First-principles data

At the PET-OMat-S (machine-learned potential) level, CoNi3Si4 [R3] ([0001]–[11-20] shear strain: +4.5%) shows a total energy per atom referenced to zero strain of 4.421 meV atom⁻¹ and a τ of 2.781 GPa.
At the GFN1-xTB (tight binding) level, NbW2MoS8 [P3m1] shows a second-order elastic constant C33 of 88.53 GPa and a second-order elastic constant C44 of 2.73 GPa.